orthorhombic SnSiO4 (space group #65) (+6.75% shear strain between [100] and [010]) was studied in HSE06@PBE, where its computed direct band gap equals 4.089 eV. Within PBE+D3(BJ), orthorhombic Mo3WS8 (molybdenum tungsten sulfide) (space group #44) (+1% biaxial strain in the (010) plane) is found to have a computed direct band gap of 1.421 eV. Within LDA, monoclinic Li5TaO5 (lithium tantalum oxide) (space group #12) (+1.6% uniaxial strain along [100]) is found to have a computed direct band gap of 3.759 eV. orthorhombic AlB7N8 (space group #44) (at 6 GPa) was studied in r²SCAN+rVV10, where its computed direct band gap equals 3.034 eV. rutile SnO2 (space group P42/mnm) was studied in HSE06@PBE, where its computed direct band gap equals 2.724 eV. In the lab, SnO2 (P42/mnm) shows a band gap of 3.5 eV (n-type electrode). Within HSE, hexagonal CsBa2AsBr2 (space group #187) (+1.5% biaxial strain in the (0001) plane, other dimensions held) is found to have a computed direct band gap of 1.502 eV. trigonal PbSiC2 (space group #156) (-2% biaxial strain in the (0001) plane) was studied in HSE06@PBE, where its computed direct band gap equals 1.219 eV. NaMgAs (space group P4/nmm) was studied in HSE, where its computed direct band gap equals 1.811 eV.